Simulation summary

ZnCr$_2$O$_6$ (C2/m) was studied in r²SCAN+U (remark: without LO-TO splitting), where its highest-frequency Γ mode without LO–TO splitting equals 983 cm⁻¹.